First-principles data

TiRhPtCu [Pmmm] was studied in r2SCAN, where its intraband plasma frequency equals 2.93 eV, its rms electron group velocity at E_F equals 5.11 ×10⁵ m/s, its figure of merit ρ_0λ equals 32.1 ×10⁻¹⁶ Ω m², its ħω_p,min equals 2.59 eV, its ħω_p (max) equals 3.28 eV and its ρλ product along the best axis equals 27.1 ×10⁻¹⁶ Ω m².
Zn3InAlSe6 [R3] was studied in r2SCAN+rVV10, where its NN Zn–Se separation equals 2.38 Å, its NN Al–Se separation equals 2.39 Å and its NN In–Se separation equals 2.59 Å.
Pd6AgSb [P4/mmm] was studied in r2SCAN, where its modulus of rigidity (G) equals 28.7 GPa, its tensile modulus equals 81.2 GPa, its Poisson's ratio σ equals 0.42, its mass per unit volume equals 11.4 g/cm^3, its hydrostatic bulk modulus equals 161 GPa and its universal anisotropy factor A_U equals 8.2.
Within r2SCAN+rVV10, CuSbAs2 [I-42d] is found to have an electron occupation of the 3d subshell per copper atom of 9.7, a Cu 3d-band center vs. E_F (occupied states) of -3.31 eV, an electron occupation of the 5s subshell per antimony atom of 1.6, a Sb 5s-band center vs. E_F (occupied states) of -10.63 eV, an electron occupation of the 5p subshell per antimony atom of 2.9 and an electron occupation of the 4s subshell per arsenic atom of 1.7.
Ca4MgF10 [I4/m] was studied in r2SCAN, where its stiffness coefficient c16 equals 19.9 GPa.
Within r2SCAN, TaFeSi [P-62m] is found to have a density of states at the Fermi level with spin-orbit coupling of 0.42 per eV per atom and a cohesive energy including spin-orbit coupling of 6.11 eV per atom.
Within HSE06, Cs3BiSe3 [P213] is found to have a calculated lowest direct bandgap of 2.84 eV, a calculated electronic band gap E_g with SOC included of 2.54 eV and a calculated direct gap E_g,dir with spin-orbit coupling included of 2.54 eV.
Within r2SCAN, Ir2WAl [P4/mmm] is found to have a free-carrier plasma energy without interband screening of 5.90 eV, a percentage of solar radiation absorbed by an opaque slab of 44 %, a visible transmittance T_vis at a film thickness of 10 nm of 14 %, a spectral width of the hyperbolic regime of 0.00 eV and a ⟨ε_2^inter⟩ (800–2500 nm) of 15.